- Si replacing Ti in the TiN(001)/m-HfO2(010)/TiN(001) stack with 3.7 additional O per square nanometre, in the electrode's outer plane at interface 1, at a site bonded to 5 N + 1 O, 9.4×10¹³ per cm²: DFT-r2SCAN (remark: one site in one model; only its sign was checked against measurements) shift of the electron barrier (positive if the effective work function rises) -0.07 eV
- H substituting for O in a stack of orthorhombic Hf0.5Zr0.5O2 sandwiched between TiN(111) electrodes, 0.9 Å from the electrode's outer plane at interface 1, at a site bonded to 3 Ti + 1 Zr, 6.3×10¹³ per cm²: LAK (remark: one site in one model; the oxide holds a little charge at the Fermi level; only its sign was checked against measurements) shift of the electron barrier (positive if the effective work function rises) 0.03 eV